At the scalar-relativistic r2SCAN level, an isolated Zn⁰–Re⁰ atom pair (lowest state found, repulsive part of V(R), classical collision of moving Zn with stationary Re, lab-frame projectile energy) (remark: not checked against measurements) shows a nuclear contribution to the stopping cross section at 135 eV of 229 eV Å², a nuclear contribution to the stopping cross section at 405 eV of 439 eV Å², a nuclear contribution to the stopping cross section at 1351 eV of 841 eV Å² and a nuclear contribution to the stopping cross section at 4053 eV of 1430 eV Å².